monoclinic HfZrO4 (Pc, no. 7), La–Sr defect pair (La_Hf–Sr_Hf), modeled as an ordered alloy
functional: hybrid DFT (HSE06)
remark: shallow levels aren't counted
lowest stable charge state: -3 e

baddeleyite (ZrO2), C–Cl defect pair (C_O–Cl_O)
functional: hybrid DFT (HSE06)
remark: a level of C_O–Cl_O may be missing; shallow levels aren't counted
lowest stable charge state: -2 e

quartz (SiO2) (P3_221, no. 154), N–Na defect pair (N_O–Na_i)
functional: hybrid DFT (HSE06)
remark: the host may rearrange around N_O–Na_i(-2); some electrons of N_O–Na_i(-2) may be the host's own; shallow levels aren't counted
lowest stable charge state: -2 e

monoclinic HfO2 (P21/c), S on O's site next to Sc on Hf's site
functional: hybrid DFT (HSE06)
remark: a level of S_O–Sc_Hf may be missing; shallow levels aren't counted
lowest stable charge state: -1 e

wurtzite GaN (P63mc), As on N's site next to Zn on Ga's site
functional: hybrid DFT (HSE06)
remark: As_N–Zn_Ga can rearrange into a lower defect; shallow levels aren't counted
lowest stable charge state: -1 e

hexagonal BN, Mg–N defect pair (Mg_B–N_B)
functional: hybrid DFT (HSE06)
remark: Mg_B–N_B(-2) has rearranged away from the named sites; some electrons of Mg_B–N_B(-2) may be the host's own; the host may rearrange around Mg_B–N_B(-2); shallow levels aren't counted
lowest stable charge state: -2 e

α-Al2O3 (R-3c), interstitial H next to interstitial O
functional: hybrid DFT (HSE06)
remark: the host may rearrange around H_i–O_i(-3); shallow levels aren't counted
lowest stable charge state: -3 e

wurtzite AlN (P63mc), B on Al's site next to C on N's site
functional: hybrid DFT (HSE06)
remark: shallow levels aren't counted
lowest stable charge state: -1 e